DFT results

HSE06-D3(BJ)//r2SCAN+rVV10 with a ωB97M-V cluster correction run on Cl-passivated Si(111), reaction GeH4(g) + Cl* → H* + GeH3Cl(g) (exchange with a surface group; the two bonds swap partners) at a surface Si atom, 1.15 nm² surface cell (remark: not checked against measurements) finished: reactant adsorption energy (negative if bound) = -0.18 eV, reaction energy ΔE, separated reactants → separated products = 0.24 eV, E_rxn with the gaseous product still adsorbed, relative to the separated reactants = -0.05 eV, E_des of the gaseous product = 0.30 eV
harmonic transition-state theory on rev-vdW-DF2 run on reaction Ru(tmm)(CO)2* → Ru(tmm)(CO)* + CO* on Ru/Si-terminated CsCl-type RuSi(110), tmm: trimethylenemethane (remark: this method missed its lab check on barriers) finished: decadic logarithm of the forward rate coefficient in s⁻¹ at 200 °C = 9.2, decadic logarithm of the forward rate coefficient in s⁻¹ at 300 °C = 9.8, decadic logarithm of the forward rate coefficient in s⁻¹ at 400 °C = 10.3, log10 of the backward rate constant in site⁻¹ s⁻¹ at 300 °C and unit coverages = 6.6
r2SCAN+rVV10 run on bare NiAl(110) surface, reaction Hf(NMe2)4 → C8H23HfN4* + H* (by C-H scission; Hf(NMe2)4 = tetrakis(dimethylamido)hafnium) at a full inhibitor layer of aniline (bound by aniline → C6H6N* + ½ H2; 4.3 per nm²), 0.92 nm² supercell (remark: not checked against measurements; a higher saddle may lie on the way; an unconfirmed saddle; the inhibitors move aside, over an unknown barrier) finished: transition-state energy referenced to the reactants at infinite separation = 2.30 eV, energy barrier with respect to the adsorbed state = 3.07 eV, transition-state destabilization by the inhibitor (positive if raised), inhibited minus uninhibited surface at their respective best sites = 3.79 eV
RPBE on rescaled r2SCAN geometries run on Rh [Fm-3m], neutral Rh vacancy (remark: not checked against measurements) finished: E_form = 1.72 eV [experiment: Rh (Fm-3m): vacancy formation energy 1.71 eV]
DFT (r2SCAN) run on two H trapped at one O vacancy in amorphous Ga–Zn–O with an Ga:Zn cation ratio of 1:2 (remark: a learned potential made the glass; not checked against measurements) finished: SD over sites of the lowest one-hop barrier, H moving among the metal atoms, q = 0 = 0.24 eV, site-to-site standard deviation of the lowest single-hop barrier from two metal-bound H atoms to one metal-bound H and a hydroxyl group in charge state 0 = 0.33 eV, standard deviation σ over sites of the smallest single-jump barrier from two H on metal atoms to molecular H2 in the 0 charge state = 0.40 eV
ωB97X-D3(BJ) run on the transition state of the gas-phase reaction Hf(CH3O)3Cp + HOSiH2OSiH2OH → Hf(OSiH2OSiH2OH)(CH3O)3 + CpH, singlet path; second reactant: a molecular model of a pair of neighbouring silanols; surface modeled: silica (remark: another of the model's groups binds in the highest saddle, which may lie too low) finished: d(Hf–C) of the breaking bond = 2.69 Å, bond order (Mayer) of the Hf–C bond undergoing cleavage = 0.51, d(H–O) of the breaking bond = 1.25 Å, bond order (Mayer) of the H–O bond undergoing cleavage = 0.36, bond-forming Hf···O distance = 2.16 Å, Mayer bond order of the developing hafnium–oxygen bond = 0.53
harmonic transition-state theory on rev-vdW-DF2 run on *CH3CH2C → *CH3CHC + *H over Mo(321) (remark: this method missed its lab check on barriers) finished: decadic logarithm of the forward rate coefficient in s⁻¹ at 200 °C = 11.4, decadic logarithm of the forward rate coefficient in s⁻¹ at 300 °C = 11.7, decadic logarithm of the forward rate coefficient in s⁻¹ at 400 °C = 11.9, log10 of the backward rate constant in site⁻¹ s⁻¹ at 300 °C and unit coverages = 6.0
DFT (r2SCAN) run on In-Ga-Zn oxide (amorphous, 1:3:2 metal atomic ratio), O atom (bonded to 2 Ga and 1 Zn; 2.72 Å from the defect) at an O vacancy holding two H (charge +2; as one H on metal and a hydroxyl; the missing O was bonded to 2 Ga and 1 Zn; nearest metals Ga at 1.7 Å, Zn at 1.9 Å, Ga at 2.5 Å, Ga at 3.1 Å and In at 3.5 Å) (remark: such values missed their lab check; a learned potential made the glass) finished: ¹⁷O NMR quadrupolar coupling parameter C_Q = 5.74 MHz, quadrupolar asymmetry parameter ηQ = 0.67